Computed values

CuCoFeCr [F-43m] / LDA (remark: doubtful: the cells may be in different spin or electronic states, so their differences needn't come from the stated change) / magnetic moment: 0.80 μ_B/atom
Ca3Ag3PAs2 [P-6] / PBEsol / minimum optical phonon frequency ω_min at the Γ point (imaginary modes negative): 80.53 1/cm
GeSiO4 [I-4], +1.5% biaxial strain in the (001) plane / PBE / E_strained − E_unstrained: 0.572 meV atom⁻¹ / mean in-plane stress (negative in compression): 0.620 GPa
In2NP [P3m1], +1.5% shear strain between [11-20] and [0001] / PET-OMAD-S (machine-learned potential) / E_strained − E_unstrained: 0.395 meV atom⁻¹ / τ: 0.409 GPa
lithium monoarsenide (LiAs) [P4/mmm] / LDA (VWN) (remark: doubtful) / average Fermi velocity: 12.70 10⁵ m/s
MoWSb2 [P-3m1], on the lattice of CrWSb2 / PBE / average Fermi velocity: 3.222 10⁵ m/s / spin polarisation near the Fermi level: -9.44 % / maximum site-projected spin moment: 0.837 μ_B
Al5Ru3Co2 [Cmmm] / PET-OMat-S (machine-learned potential) / E_form: -0.62 eV per atom
SiGe [R-3m] / GFN1-xTB (tight binding) / atomic volume: 23.0 Å3/atom
B2NP [P3m1] / GFN1-xTB (tight binding) / atomic volume: 10.0 Å3/atom
MnCuRbN2 [P-4m2], at 6 GPa / PBEsol / electronic density of states near the Fermi level (within about 0.2 eV): 0.511 states/eV per atom / spin polarisation near the Fermi level: 42.55 % / maximum site-projected spin moment: 2.580 μ_B
Ir3PtGeSi3 [Pm] / MACE-MPA-0 (machine-learned potential) / E_form: -0.63 eV per atom
AlGaInN3 [Cmc21] / PBEsol / longest In–neighbour distance in the first coordination sphere: 2.165 Å
NbTa5C3 [Cm], -2% biaxial strain in the (100) plane / PBEsol / electronic density of states near the Fermi level (within about 0.2 eV): 0.262 states/eV per atom / E_strained − E_unstrained: 18.38 meV atom⁻¹ / mean in-plane stress (negative in compression): -11.10 GPa
gamma-TiAl [P4/mmm], +2% uniaxial strain along [100] / EAM (force field) / atomic volume: 16.9 Å3/atom
anti-K2NiF4-type Bi2Ca4O / r2SCAN+rVV10 / bulk modulus K: 51 GPa
4H-zinc sulfide [P63mc], +1.6% biaxial strain in the (10-10) plane, other dimensions held / Stillinger-Weber (force field) / E_strained − E_unstrained: 4.920 meV atom⁻¹ / mean in-plane stress (negative in compression): 2.378 GPa